Computed values

PBEsol ΔSCF on r2SCAN+rVV10 geometries predicts that a surface N atom (bonded to H and Si, and to Si of the adsorbate; level with the adsorbate-free surface's top heavy atom) beside the adsorbed product of the step N-H* + N-SiCl3* → (N)2SiCl2* + HCl (earlier: SiCl4 binds at N-H and loses Cl as HCl) on (0001) surface of β-Si3N4 with NH2 and NH coverages of 6.0 and 6.0 nm⁻² (adsorbate coverage of 0.67 per nm²) (remark: its lab check passed, but had no case like this; the product may have lower forms) has a N 1s binding energy (referenced to the vacuum level of the adsorbate-free surface, calibrated to one measured line) of 401.97 eV and a nitrogen 1s core-electron binding energy shift (ΔCEBE) from the same level in the substrate of 1.41 eV.